DFT results

Crystal; Case; Theory; Remark; log10 of the ratio of the uptake rate on Ru(0001) to that on AlN at 150 °C; log10 of the ratio of the uptake rate on Ru(0001) to that on AlN at 250 °C; log10 of the ratio of the uptake rate on Ru(0001) to that on AlN at 350 °C
clean (0001) surface of ruthenium versus AlN(0001) with 3/4 ML of NH2 and 1/4 ML of NH3 bound atop the surface Al atoms; initial uptake of tricarbonyl(trimethylenemethane)ruthenium with no inhibitor, under 10 Pa of precursor; transition-state theory on optB88-vdW//r2SCAN+rVV10 (no better than guessing on published processes); "r2SCAN+rVV10 missed its lab check on sticking probabilities; first steps on ideal surfaces, not a film's selectivity; this approach missed its lab check on selectivity; uptake on AlN may be too low; uptake on Ru(0001) may be too high"; 16.9; 14.4; 12.6